First-principles data

We ran r2SCAN on a Zn atom (bonded to 4 O; 3.09 Å from the defect) at an O vacancy (charge +2; the missing O was bonded to 1 In and 2 Ga; nearest metals Ga at 2.4 Å, Zn at 2.7 Å, Ga at 2.7 Å, In at 2.8 Å and Zn at 2.8 Å) in amorphous InGaZnO4 generated with a cooling rate of 3 K/ps (remark: not checked against measurements; a learned potential made the glass; without the cell's charged background, about 0.2 eV higher per unit of positive charge; with the core hole its sign may differ) and found that its initial-state Zn 1s core-level shift (CLS) from the mean Zn binding energy in the defect-free film is 0.27 eV and its initial-state ΔBE(Zn 1s) vs. the same atom without the defect is 0.04 eV. When a Zn atom (bonded to 3 O; to 4 O without the defect; 1.91 Å from the defect) at an O vacancy (charge 0; the missing O was bonded to 4 Zn; nearest metals Zn at 1.5 Å, Zn at 1.8 Å, Zn at 1.9 Å, Zn at 2.8 Å and Zn at 3.3 Å) in a-In–Ga–Zn–O with cation ratio In:Ga:Zn = 1:1:4 is calculated with r2SCAN (remark: not checked against measurements; a learned potential made the glass; with the core hole its sign may differ), the initial-state Zn 1s core-level shift (CLS) from the mean Zn binding energy in the defect-free film is 0.86 eV and the initial-state ΔBE(Zn 1s) vs. the same atom without the defect is 0.90 eV. When a Zn atom (bonded to 4 O; 3.64 Å from the defect) at interstitial H (charge +1; as a hydroxyl; nearest metals Zn at 2.3 Å, In at 2.6 Å, In at 2.8 Å, Ga at 2.8 Å and Zn at 3.3 Å) in a-In–Ga–Zn–O with cation ratio In:Ga:Zn = 1:1:2 is calculated with r2SCAN (remark: not checked against measurements; a learned potential made the glass; without the cell's charged background, about 0.2 eV higher per unit of positive charge; with the core hole its sign may differ), the initial-state Zn 1s core-level shift (CLS) from the mean Zn binding energy in the defect-free film is 0.05 eV and the initial-state ΔBE(Zn 1s) vs. the same atom without the defect is 0.02 eV. We ran r2SCAN on a Zn atom (bonded to 4 O; 3.88 Å from the defect) at an O vacancy holding one H (charge -1; as H on metal; the missing O was bonded to 4 Zn; nearest metals Zn at 1.3 Å, Zn at 1.7 Å, Zn at 1.7 Å, Zn at 2.8 Å and In at 3.3 Å) in amorphous In-Zn-O with In:Zn = 1:3 (remark: not checked against measurements; a learned potential made the glass; it may ionize in a larger cell; metals trap two of the electrons, and in HSE06 such forms are almost never as stable as charge +1; includes a lasting rearrangement of the glass; without the cell's charged background, about 0.2 eV higher per unit of positive charge; with the core hole its sign may differ) and found that its initial-state Zn 1s core-level shift (CLS) from the mean Zn binding energy in the defect-free film is 0.21 eV and its initial-state ΔBE(Zn 1s) vs. the same atom without the defect is -0.12 eV. When a Zn atom (bonded to 4 O; 3.90 Å from the defect) at an O vacancy holding one H (charge +1; as H on metal; the missing O was bonded to 3 In and 1 Zn; nearest metals In at 2.0 Å, In at 2.2 Å, Zn at 2.2 Å, In at 2.7 Å and In at 3.5 Å) in a-In–Ga–Zn–O with cation ratio In:Ga:Zn = 5:1:3 is calculated with r2SCAN (remark: not checked against measurements; a learned potential made the glass; without the cell's charged background, about 0.2 eV higher per unit of positive charge; with the core hole its sign may differ), the initial-state Zn 1s core-level shift (CLS) from the mean Zn binding energy in the defect-free film is 0.19 eV and the initial-state ΔBE(Zn 1s) vs. the same atom without the defect is -0.01 eV. When a Zn atom (bonded to 3 O and 1 H; to 4 O without the defect; 1.71 Å from the defect) at an O vacancy holding one H (charge -1; as H on metal; the missing O was bonded to 1 Ga and 3 Zn; nearest metals Zn at 1.7 Å, Zn at 1.8 Å, Zn at 2.3 Å, Ga at 2.8 Å and In at 3.5 Å) in a-In–Ga–Zn–O with cation ratio In:Ga:Zn = 1:2:1 is calculated with r2SCAN (remark: not checked against measurements; a learned potential made the glass; metals trap two of the electrons, and in HSE06 such forms are almost never as stable as charge +1; without the cell's charged background, about 0.2 eV higher per unit of positive charge; with the core hole its sign may differ), the initial-state Zn 1s core-level shift (CLS) from the mean Zn binding energy in the defect-free film is 0.40 eV and the initial-state ΔBE(Zn 1s) vs. the same atom without the defect is 0.62 eV. We ran r2SCAN on a Zn atom (bonded to 4 O; 3.51 Å from the defect) at an O vacancy (charge +2; the missing O was bonded to 1 Ga and 3 Zn; nearest metals Zn at 2.3 Å, Zn at 2.4 Å, Ga at 2.7 Å, Zn at 2.7 Å and Zn at 3.2 Å) in amorphous Ga-Zn-O with Ga:Zn = 1:5 (remark: not checked against measurements; a learned potential made the glass; without the cell's charged background, about 0.2 eV higher per unit of positive charge; with the core hole its sign may differ) and found that its initial-state Zn 1s core-level shift (CLS) from the mean Zn binding energy in the defect-free film is -0.22 eV and its initial-state ΔBE(Zn 1s) vs. the same atom without the defect is 0.26 eV. When a Zn atom (bonded to 4 O; 3.63 Å from the defect) at interstitial H (charge -1; as H on metal; nearest metals Ga at 1.6 Å, In at 2.4 Å, Zn at 2.9 Å, Ga at 2.9 Å and Ga at 3.0 Å) in a-In–Ga–Zn–O with cation ratio In:Ga:Zn = 1:3:6 is calculated with r2SCAN (remark: not checked against measurements; a learned potential made the glass; usually not the lowest form at this charge; without the cell's charged background, about 0.2 eV higher per unit of positive charge; with the core hole its sign may differ), the initial-state Zn 1s core-level shift (CLS) from the mean Zn binding energy in the defect-free film is 0.34 eV and the initial-state ΔBE(Zn 1s) vs. the same atom without the defect is 0.01 eV. We ran r2SCAN on a Zn atom (bonded to 4 O; to 5 O without the defect; 2.63 Å from the defect) at an O vacancy (charge +2; the missing O was bonded to 1 In, 1 Ga and 2 Zn; nearest metals Zn at 2.6 Å, Zn at 2.9 Å, Ga at 3.1 Å, In at 3.1 Å and In at 3.4 Å) in amorphous In-Ga-Zn oxide (In:Ga:Zn = 3:1:2) (remark: not checked against measurements; a learned potential made the glass; includes a lasting rearrangement of the glass; without the cell's charged background, about 0.2 eV higher per unit of positive charge; with the core hole its sign may differ) and found that its initial-state Zn 1s core-level shift (CLS) from the mean Zn binding energy in the defect-free film is -0.15 eV and its initial-state ΔBE(Zn 1s) vs. the same atom without the defect is -0.02 eV. When a Zn atom (neighbours O at 1.91, 1.93 and 2.03 Å; H at 1.60 Å; nearest metal Zn at 2.61 Å; 1.6 Å from the defect) at interstitial H (charge -1; as H on metal; nearest metals Zn at 1.6 Å, Zn at 1.6 Å, Zn at 2.6 Å, Zn at 2.8 Å and Zn at 3.5 Å) in amorphous Ga-Zn-O with Ga:Zn = 1:2 is calculated with r2SCAN (remark: not checked against measurements; a learned potential made the glass; usually not the lowest form at this charge; includes a lasting rearrangement of the glass; without the cell's charged background, about 0.2 eV higher per unit of positive charge; with the core hole its sign may differ), the initial-state Zn 1s core-level shift (CLS) from the mean Zn binding energy in the defect-free film is 0.47 eV and the initial-state ΔBE(Zn 1s) vs. the same atom without the defect is 0.25 eV. When a Zn atom (bonded to 5 O; 2.57 Å from the defect) at interstitial H (charge -1; as a hydroxyl; nearest metals Zn at 2.5 Å, Zn at 2.5 Å, Zn at 2.6 Å, In at 2.7 Å and In at 2.7 Å) in a-In–Ga–Zn–O with cation ratio In:Ga:Zn = 2:1:3 is calculated with r2SCAN (remark: not checked against measurements; a learned potential made the glass; metals trap two of the electrons, and in HSE06 such forms are almost never as stable as charge +1; includes a lasting rearrangement of the glass; without the cell's charged background, about 0.2 eV higher per unit of positive charge; with the core hole its sign may differ), the initial-state Zn 1s core-level shift (CLS) from the mean Zn binding energy in the defect-free film is -0.07 eV and the initial-state ΔBE(Zn 1s) vs. the same atom without the defect is 0.00 eV. When a Zn atom (bonded to 4 O; 2.80 Å from the defect) at interstitial H (charge -1; as a hydroxyl; nearest metals Zn at 2.5 Å, In at 2.6 Å, In at 2.7 Å, Zn at 2.8 Å and In at 2.8 Å) in amorphous In-Zn oxide (In:Zn = 1:1) is calculated with r2SCAN (remark: not checked against measurements; a learned potential made the glass; it may ionize in a larger cell; metals trap two of the electrons, and in HSE06 such forms are almost never as stable as charge +1; includes a lasting rearrangement of the glass; without the cell's charged background, about 0.2 eV higher per unit of positive charge; with the core hole its sign may differ), the initial-state Zn 1s core-level shift (CLS) from the mean Zn binding energy in the defect-free film is 0.00 eV and the initial-state ΔBE(Zn 1s) vs. the same atom without the defect is -0.07 eV.